{"compound": "solid Al(iPr-guan)2H", "system": "molecular crystal, space group P21/c, 4 formula units per primitive cell", "method": "PBE0-D4//rev-vdW-DF2", "remark": "the same calculation in rev-vdW-DF2 missed its lab check on differences between like compounds", "static sublimation energy (no vibrations) [kJ/mol]": 110.0, "sublimation enthalpy at 298 K (estimated as the static energy minus 2RT) [kJ/mol]": 105.1, "D4 dispersion part of the static sublimation energy [kJ/mol]": 129.6}